First-principles data

Calculations on Mn substituting for Ti at the (011) twin boundary in C54 TiSi2 (most stable site, one solute atom per 1.13 nm², with a the shortest axis and c the longest) with r²SCAN yield a minimum Mn-Si distance from the solute of 2.43 Å, a minimum Mn-Ti distance from the solute of 3.17 Å, a net Bader charge of the Mn solute of 0.34 e, a Hirshfeld magnetic moment of the Mn solute of 2.26 μB and a manganese solute atomic volume from Voronoi analysis of 13.6 Å^3.